DFT results

compound & symmetry & case & method & result \\
\hline
TaZrW2 & P2/m & - & SevenNet-0 (machine-learned potential) & lowest zone-center optical phonon frequency (negative if imaginary) 50.00 cm^-1 \\
hexagonal close-packed zirconium & - & -0.5% [0001] uniaxial strain & PET-OMAD-S (machine-learned potential) & lowest zone-center optical phonon frequency (negative if imaginary) 67.56 cm^-1 \\
LaNi3B2 & P6/mmm & - & PBEsol & lowest zone-center optical phonon frequency (negative if imaginary) 124.1 cm^-1 \\
orthorhombic Al$_4$GaP$_5$ & No. 44 & - & PBEsol & lowest zone-center optical phonon frequency (negative if imaginary) 88.38 cm^-1; ε$_∞$ (isotropic average) 8.755; mean long-wavelength refractive index 2.959 \\
trigonal GaInAs$_2$ & No. 156 & (0001) plane strained biaxially by +1.6% & PBEsol & lowest zone-center optical phonon frequency (negative if imaginary) 36.09 cm^-1 \\
monoclinic ZrHfS$_4$ & No. 10 & applied [010]–[100] shear of +2.25% & PBE+D3(BJ) & lowest zone-center optical phonon frequency (negative if imaginary) 64.19 cm^-1 \\
B1 aluminum nitride & - & -4.5% biaxial strain in (110), no Poisson relaxation & CHGNet 0.3.0 (machine-learned potential) & lowest zone-center optical phonon frequency (negative if imaginary) 299.9 cm^-1 \\
tetragonal Mg$_4$CdO$_5$ & No. 119 & (001) plane strained biaxially by -0.8% & PBEsol & lowest zone-center optical phonon frequency (negative if imaginary) 71.69 cm^-1; ε$_∞$ (isotropic average) 3.558; mean long-wavelength refractive index 1.886 \\
monoclinic GeSiS$_2$Se$_2$ & No. 5 & - & LDA & lowest zone-center optical phonon frequency (negative if imaginary) 57.64 cm^-1; ε$_∞$ (isotropic average) 7.189; mean long-wavelength refractive index 2.681 \\
Si3Ge2Sn & P3m1 & +1% biaxial strain in the (0001) plane & r2SCAN & lowest zone-center optical phonon frequency (negative if imaginary) 59.55 cm^-1 \\
Ge2CO2 & I-4m2 & -3% biaxial strain in the (001) plane, other dimensions held & PBE+D3(BJ) & lowest zone-center optical phonon frequency (negative if imaginary) 169.0 cm^-1; ε$_∞$ (isotropic average) 4.922; mean long-wavelength refractive index 2.219 \\
trigonal NiCoOsSi$_6$ & No. 156 & - & MACE-MPA-0 (machine-learned potential) & lowest zone-center optical phonon frequency (negative if imaginary) 65.96 cm^-1 \\
molybdenum disulfide (MoS$_2$) & - & sheet, uniaxial strain ε$_{xx}$ = +1%, x ∥ shortest lattice vector & MACE-MPA-0 (machine-learned potential) & lowest zone-center optical phonon frequency (negative if imaginary) 251.5 cm^-1 \\
tetragonal NiRu & No. 123 & - & r2SCAN & lowest zone-center optical phonon frequency (negative if imaginary) 185.2 cm^-1 \\
Ba3LaBi2 & Immm & - & MACE-MPA-0 (machine-learned potential) & lowest zone-center optical phonon frequency (negative if imaginary) 36.32 cm^-1 \\
trigonal zinc silicon nitride (ZnSiN$_2$) & No. 156 & - & PBE+D2 & lowest zone-center optical phonon frequency (negative if imaginary) 161.9 cm^-1 \\
hexagonal yttrium disilicide (YSi$_2$) & No. 191 & - & r2SCAN & lowest zone-center optical phonon frequency (negative if imaginary) 132.9 cm^-1 \\
Sn2SbI & P3m1 & - & PBEsol & lowest zone-center optical phonon frequency (negative if imaginary) 54.59 cm^-1 \\
Ga2BAs3 & Imm2 & -1% biaxial strain in the (010) plane & MACE-MPA-0 (machine-learned potential) & lowest zone-center optical phonon frequency (negative if imaginary) 80.00 cm^-1 \\
orthorhombic MoTi & No. 65 & -0.8% [010] uniaxial strain & PBE & lowest zone-center optical phonon frequency (negative if imaginary) 164.6 cm^-1 \\
rhombohedral GaInAsBi & No. 160 & - & LDA & lowest zone-center optical phonon frequency (negative if imaginary) 34.46 cm^-1 \\
Se & P3121 & - & PBE+D3(BJ) & lowest zone-center optical phonon frequency (negative if imaginary) 125.2 cm^-1 \\
orthorhombic AgLi$_2$Sb & No. 63 & +2.4% biaxial strain in (001), no Poisson relaxation & LDA & lowest zone-center optical phonon frequency (negative if imaginary) 25.58 cm^-1 \\
cubic CdCuMg$_2$ & No. 225 & - & LDA & lowest zone-center optical phonon frequency (negative if imaginary) 84.72 cm^-1 \\
tetragonal Cd$_2$Rb$_2$Cl$_3$I$_3$ & No. 115 & - & PET-OMat-S (machine-learned potential) & lowest zone-center optical phonon frequency (negative if imaginary) -60.51 cm^-1 \\
orthorhombic Zr$_3$Ge$_3$N$_8$ & No. 44 & - & PBEsol & lowest zone-center optical phonon frequency (negative if imaginary) 94.61 cm^-1 \\
rhombohedral SnFe$_4$Si$_3$ & No. 146 & - & MACE-MPA-0 (machine-learned potential) & lowest zone-center optical phonon frequency (negative if imaginary) 127.4 cm^-1 \\
cubic TiNb$_3$O$_8$ & No. 215 & - & PBEsol & lowest zone-center optical phonon frequency (negative if imaginary) -58.69 cm^-1 \\
hexagonal titanium nitride (TiN) & No. 194 & - & r2SCAN & lowest zone-center optical phonon frequency (negative if imaginary) 240.2 cm^-1 \\
B2Te5 & I4/m & - & PBEsol & lowest zone-center optical phonon frequency (negative if imaginary) 85.21 cm^-1 \\
TiMoAl6 & C2/m & - & PET-OMat-S (machine-learned potential) & lowest zone-center optical phonon frequency (negative if imaginary) 166.3 cm^-1 \\
tetragonal AlIn$_2$YN$_4$ & No. 119 & - & PET-OMAD-S (machine-learned potential) & lowest zone-center optical phonon frequency (negative if imaginary) -234.8 cm^-1 \\